r2SCAN meta-GGA run on β-silicon nitride, Ti replacing Si complexed with Al replacing Si (Ti_Si–Al_Si), charge -1 finished: Bader charge on a single N atom at 0.9 Å from the defect centre = -1.99 e, Bader charge on a single N atom at 2.2 Å from the defect centre = -2.09 e, Bader charge on a single N atom at 2.3 Å from the defect centre = -2.32 e, average partial charge from Bader analysis of 2 silicon atoms 2.6 Å away from the defect center = 3.08 e, Bader charge on a single N atom at 2.7 Å from the defect centre = -2.07 e, Bader charge on a single N atom at 2.9 Å from the defect centre = -2.32 e
r2SCAN on r2SCAN+rVV10 geometries run on α-quartz SiO2(10-10) with 7.6 vicinal silanols per nm², N atom (in C2H8N, which has no bond to the surface; bonded to 2 H and 2 C; donating 2 H bonds to O) of reacted HNMe2 (turned into C2H8N (with H from the slab, with no bond to the surface)), coverage 0.76 per nm² (remark: other products may be lower) finished: Bader charge on N in the ground state = -1.25 e, Q_Bader of N (final state, incl. core-hole charge) = -1.23 e, core-hole-induced increase in the adsorbate's Bader electron count (overestimates CT) = 0.14
r2SCAN on r2SCAN+rVV10 geometries run on bare TiN(100) surface, N atom (in C4H12HfN2; bonded to 2 C and Hf) of the adsorbed product of the step Hf(NMe2)3* → Hf(NMe2)2* + NMe2* (earlier: Hf(NMe2)4 dissociates at its bond to NMe2), coverage 0.86 per nm² (remark: the program warned about the relaxation's electronic state; the product may have lower forms; the hole is probably overscreened in this small cell) finished: Q_Bader of N (final state, incl. core-hole charge) = -1.21 e, core-hole-induced increase in the adsorbate's Bader electron count (overestimates CT) = 0.78
r2SCAN meta-GGA run on h-BN (P63/mmc), Si on B's site next to a vacancy of B, at the measured lattice, charge -2, atom: N with 2 B at 1.42 to 1.59 Å and 1 Si at 1.64 Å, part of the defect finished: ground-state Bader charge of N = -2.22 e, shift in the QTAIM atomic charge of N from its value in the defect-free crystal = 0.00 e